Computed values

Compound; Space group; Method; Remark; Enthalpy of mixing ΔH_mix from the I4̄m2 end members Zr₄CN and Hf₄CN [meV/atom]
Hf2Zr2CN; C2; vdW-DF-cx; doubtful: it includes the strain energy of another functional's geometry; 2.419